Q: What does optB88-vdW//rev-vdW-DF2 give for Al(CH<sub>3</sub>)<sub>2</sub>Cl* on acac-precovered Al-terminated RuAl(100) (2.5 acac per nm²) (1.61 nm² cell, acac: acetylacetonate) (remark: the same calculation in rev-vdW-DF2 missed its lab check on clean surfaces)?
A: The E<sub>ad</sub> (negative = bound) is -2.05 eV.

Q: What does HSE06-D3//r²SCAN+rVV10 give for OH on alpha-cristobalite SiO<sub>2</sub>(101) bearing 4.9 surface Cl per nm² (undissociated, 0.61 molecules/nm²) (remark: not checked against measurements; at best metastable, as a reacted form is lower in r2SCAN+rVV10)?
A: The energy of adsorption, negative when adsorption is favorable is -0.21 eV.

Task: estimate the RPBE-D3//r²SCAN+rVV10 result for HNMe2 adsorbed on hydroxylated α-Al2O3(1-102), with 4.1 terminal OH and 4.1 bridging OH per nm² (undissociated, 0.82 molecules/nm²) (remark: not checked against measurements).
Answer: energy of adsorption, negative when adsorption is favorable -1.44 eV

Q: What does optB88-vdW//rev-vdW-DF2 give for HCHO(ads) on Br-precovered Mo(110) with an Br areal density of 6.2 × 10^14 cm⁻² (lateral cell area: 1.12 nm²) (remark: the same calculation in rev-vdW-DF2 missed its lab check on clean surfaces)?
A: The E<sub>ad</sub> (negative = bound) is -1.71 eV and the adsorption energy difference from the bare surface (positive if weaker) is 0.63 eV.

Q: What does HSE06-D3//r²SCAN+rVV10 give for SiMe2(NMe2)2 adsorbed on hydroxylated monoclinic HfO2(001), with 7.6 bridging OH per nm² (undissociated, 0.95 molecules/nm²) (remark: not checked against measurements)?
A: The energy of adsorption, negative when adsorption is favorable is -1.17 eV.

Task: estimate the ωB97M-V//r²SCAN+rVV10 result for SiMe4 adsorbed on hydroxylated bixbyite In2O3(111), with 3.4 bridging OH per nm² (undissociated, 0.56 molecules/nm²) (remark: not checked against measurements).
Answer: energy of adsorption, negative when adsorption is favorable -0.62 eV

Q: What does HSE06-D3//r²SCAN+rVV10 give for SiMe4 adsorbed on fluorinated rutile SnO2(110), with 4.7 terminal F and 4.7 bridging F per nm² (undissociated, 0.78 molecules/nm²) (remark: not checked against measurements; the gap nearly closes, so it's sensitive to the cell and method; depends on the slab's thickness; at best metastable, as a reacted form is lower in r2SCAN+rVV10)?
A: The energy of adsorption, negative when adsorption is favorable is -0.49 eV.

Q: What does r²SCAN+rVV10//rev-vdW-DF2 give for (CH3)3CNH2 adsorbed on Ru(0001) precovered with 9.8 O per nm² (1.02 nm² cell) (remark: the same calculation in rev-vdW-DF2 missed its lab check on clean surfaces)?
A: The E<sub>ad</sub> (negative = bound) is -1.95 eV and the adsorption energy difference from the bare surface (positive if weaker) is -0.30 eV.

Task: estimate the HSE06-D3//r²SCAN+rVV10 result for ZrCp(NMe2)3 adsorbed on bare GaAs(110) (undissociated, 0.74 molecules/nm²) (remark: the same calculation in r2SCAN+rVV10 missed its lab check).
Answer: energy of adsorption, negative when adsorption is favorable -1.81 eV

Q: What does optB88-vdW//rev-vdW-DF2 give for SiH3Cl adsorbed on Si-terminated C54-TiSi2(111) precovered with 10.3 CH3 per nm² (1.36 nm² cell) (remark: the same calculation in rev-vdW-DF2 missed its lab check on clean surfaces; the surface itself rearranges; the layer rearranges into a lower form than its reference; the layer has a lower arrangement that the search missed; may include a further rebuilding of the surface)?
A: The E<sub>ad</sub> (negative = bound) is -0.39 eV.

Q: What does RPBE//rev-vdW-DF2 give for atomic Cl adsorbate on Si-terminated Mo<sub>3</sub>Si(110) with a preadsorbed Si density of 14.8 per nm² (lateral cell area: 1.35 nm²) (remark: the same calculation in rev-vdW-DF2 missed its lab check on clean surfaces; the surface itself rearranges; the layer rearranges into a higher form than its reference, and a lower one may exist; the layer has a lower arrangement that the search missed)?
A: The E<sub>ad</sub> (negative = bound) is -3.03 eV and the adsorption energy difference from the bare surface (positive if weaker) is -0.16 eV.

Q: What does rev-vdW-DF2 give for adsorbed AlI<sub>3</sub> on RhAl(110) (mixed Al/Rh termination, Al precoverage 15.8 nm⁻²) (lateral cell area: 1.01 nm²) (remark: this method missed its lab check on clean surfaces; the surface itself rearranges)?
A: The E<sub>ad</sub> (negative = bound) is -2.42 eV.

Task: estimate the rev-vdW-DF2 result for PF<sub>3</sub>(ads) on Rh(100) (remark: this method missed its lab check).
Answer: E<sub>ad</sub> (negative = bound) -1.85 eV and formation energy (gas-phase references: HF, PH<sub>3</sub>, H<sub>2</sub>) -3.25 eV

Task: estimate the r²SCAN+rVV10//rev-vdW-DF2 result for SiCl3I adsorbed on Co/Si-terminated CoSi2(110) (remark: the same calculation in rev-vdW-DF2 missed its lab check).
Answer: E<sub>ad</sub> (negative = bound) -0.81 eV and formation energy relative to HCl(g), SiH<sub>4</sub>(g), HI(g) and H<sub>2</sub>(g) -3.95 eV

Task: estimate the r²SCAN+rVV10//rev-vdW-DF2 result for Si<sub>3</sub>H<sub>8</sub> adsorbed on the Ni/Si-terminated (111) surface of NiSi precovered with 1.3 iPr-amd per nm² (1.54 nm² cell, iPr-amd: N,N'-diisopropylacetamidinate) (remark: the same calculation in rev-vdW-DF2 missed its lab check on clean surfaces; an adsorbed state may be short-lived; only a state on top of the layer, and a chemisorbed one may have been missed; it may split as it lands).
Answer: E<sub>ad</sub> (negative = bound) -0.50 eV

Q: What does rev-vdW-DF2 give for Co(iPr-amd)2 adsorbed on Co/Si-terminated CoSi(100) precovered with 1.9 N(CH3)2 per nm² (1.56 nm² cell, iPr-amd: N,N'-diisopropylacetamidinate) (remark: this method missed its lab check on clean surfaces; close to its periodic image, so may depend on the cell's size)?
A: The E<sub>ad</sub> (negative = bound) is -2.82 eV and the adsorption energy difference from the bare surface (positive if weaker) is 1.53 eV.